{"compound": "triclinic ZnHgCd2S4", "space_group": "#1", "system": "neutral vacant S site (next to 3 Cd and 1 Zn), 32 atoms per supercell, pure elements as reference", "method": "N12", "remark": "doubtful: it includes the strain energy of another functional's geometry", "defect formation energy [eV]": 2.5}
{"compound": "TaSn2", "space_group": "P6222", "system": "(11-20) surface, 8.9 Å film", "method": "DFT-PBEsol", "density of states within about 0.2 eV of the Fermi level [states/eV per atom]": 0.623}
{"compound": "orthorhombic Si4C3Ge", "space_group": "#25", "method": "DFT (LDA)", "density of states within about 0.4 eV of the Fermi level [states/eV per atom]": 0.103}
{"compound": "tetragonal Ga2Co3Fe", "space_group": "#123", "system": "Zn dopant on a Fe site, 1/4 substitution", "method": "PBEsol+DMFT", "largest lasting moment of a d shell in the paramagnet [μB]": 2.554, "largest instantaneous moment of a d shell [μB]": 2.769}
{"compound": "monoclinic AlZn2Ba2", "space_group": "#12", "method": "DFT-HSE06", "density of states within about 0.2 eV of the Fermi level [states/eV per atom]": 0.674}
{"compound": "orthorhombic Zn3Rb2S4", "space_group": "#72", "system": "Se dopant on a S site, 1/16 substitution", "method": "MACE-MPA-0 (machine-learned potential)", "substitution energy [eV]": 0.2}
{"compound": "trigonal ZnCd5S4Se2", "space_group": "#156", "system": "neutral vacant S site (site 1 of 4), 36 atoms per supercell, pure elements as reference", "method": "DFT-PBEsol", "defect formation energy [eV]": 2.8}
{"compound": "monoclinic NiPdCa3", "space_group": "#11", "method": "optPBE-vdW", "remark": "doubtful: it includes the strain energy of another functional's geometry", "energy of formation [eV/atom]": -0.4}
{"compound": "triclinic CaGe2O5", "system": "Cu dopant on a Ge site (site 3 of 3), 1/8 substitution", "method": "DFT-HSE06", "substitution energy [eV]": 6.8}
{"compound": "orthorhombic InPd2", "space_group": "#62", "system": "(010)-oriented surface, d_slab = 8.4 Å", "method": "PET-MAD-S 1.6 (machine-learned potential)", "surface energy [J/m2]": 1.4}
{"compound": "tetragonal Zn4Ba4N", "space_group": "#139", "system": "neutral Zn self-interstitial, 36 atoms per supercell, pure elements as reference", "method": "PET-OMat-S (machine-learned potential)", "defect formation energy [eV]": 0.7}
{"compound": "Mg3CdZn2Te6", "space_group": "P1", "system": "Sb substituting for Te (site 5 of 6), 1 in 24", "method": "optPBE-vdW", "net spin moment of the cell [μB]": 0.989, "largest spin moment on one atom [μB]": 0.194}
{"compound": "CaIr2Si", "space_group": "I41/amd", "system": "neutral Ca vacancy, 32-atom cell, from the pure elements", "method": "DFT-r2SCAN", "defect formation energy [eV]": 4.3}
{"compound": "monoclinic W4B3", "space_group": "#12", "system": "(010)-oriented surface, d_slab = 7.7 Å", "method": "DFT-HSE06", "work function [eV]": 4.7}
{"compound": "orthorhombic Al13Co4", "space_group": "#58", "system": "Ga dopant on an Al site (site 8 of 15), 1/78 substitution", "method": "MACE-MPA-0 (machine-learned potential)", "substitution energy [eV]": 0.2}
{"compound": "monoclinic Bi2RuNaO6", "space_group": "#14", "system": "(001)-oriented surface, d_slab = 12.0 Å", "method": "DFT-r2SCAN", "remark": "not the ground state", "surface energy [J/m2]": 0.8}
{"compound": "MnFeSn4", "space_group": "I422", "system": "(100) surface, 9.7 Å film", "method": "DFT-PBEsol", "density of states within about 0.2 eV of the Fermi level [states/eV per atom]": 0.854, "spin polarisation near the Fermi level [%]": -35.28, "largest spin moment on one atom [μB]": 3.130}
{"compound": "orthorhombic PbCsBr3", "space_group": "#63", "system": "S dopant on a Br site (4-fold site), 1/18 substitution", "method": "DFT-HSE06", "remark": "doubtful: it includes the strain energy of another functional's geometry", "substitution energy [eV]": 2.9}
{"compound": "orthorhombic Si3C2Ge", "space_group": "#31", "method": "DFT-r2SCAN", "density of states within about 0.4 eV of the Fermi level [states/eV per atom]": 0.110}
{"compound": "Ag6InSb", "space_group": "P4/mmm", "system": "Au substituting for Ag (next to 8 Ag, 2 In and 2 Sb), 1 in 24", "method": "DFT-PBEsol", "density of states within about 0.4 eV of the Fermi level [states/eV per atom]": 0.272}
{"compound": "monoclinic GaYCO", "space_group": "#12", "method": "DFT-PBEsol", "remark": "doubtful", "mean electron mass [m_e]": 0.53}
{"compound": "CoCrO4", "space_group": "Cmcm", "system": "(110) surface, 8.9 Å film", "method": "DFT-HSE06", "electron affinity [eV]": 4.0}
{"compound": "monoclinic Pb4AsI5", "space_group": "#12", "method": "DFT-HSE06", "lattice constant a [Å]": 20.18, "lattice constant b [Å]": 4.541, "lattice constant c [Å]": 9.132, "density [g/cm³]": 6.269, "mean distance to the nearest neighbour [Å]": 3.132, "β of the conventional cell [°]": 103.1}
{"compound": "orthorhombic CoMoP", "space_group": "#62", "system": "(100)-oriented surface, d_slab = 8.6 Å", "method": "HISS", "calculated band gap [eV]": 0.0}
{"compound": "tetragonal Al2ZrSc9", "space_group": "#123", "system": "Ga dopant on an Al site, 1/4 substitution", "method": "DFT-HSE06", "substitution energy [eV]": -0.3}
{"compound": "tetragonal CoRu3Sc4", "space_group": "#139", "method": "DFT-PBEsol", "bulk modulus [GPa]": 150}
{"compound": "orthorhombic PdCs2Sb2", "space_group": "#63", "system": "(010)-oriented surface, d_slab = 7.5 Å", "method": "LAK", "calculated smallest direct gap [eV]": 1.394}
{"compound": "RhCo3", "space_group": "P63/mmc", "system": "(0001) surface, 4.1 Å film", "method": "DFT-HSE06", "remark": "doubtful: the cells may be in different spin or electronic states, so their differences needn't come from the stated change", "net moment [μB/atom]": 1.8}
{"compound": "triclinic CuK6Si2O8", "space_group": "#2", "method": "DFT-r2SCAN", "calculated widest gap near the Fermi level [eV]": 1.456, "calculated gap between filled and empty levels [eV]": 1.456}
{"compound": "orthorhombic InSc2Mg", "space_group": "#63", "system": "Pb dopant on an In site, 1/12 substitution", "method": "optB88-vdW", "density of states within about 0.4 eV of the Fermi level [states/eV per atom]": 0.833}
{"compound": "Sc3Zn2In", "space_group": "P4/mmm", "method": "DFT-r2SCAN", "lattice constant a [Å]": 3.338, "lattice constant c [Å]": 10.62}
{"compound": "V3Cr4", "space_group": "R3m", "system": "(11-20) surface, 4.0 Å film", "method": "DFT-PBEsol", "work function [eV]": 4.7}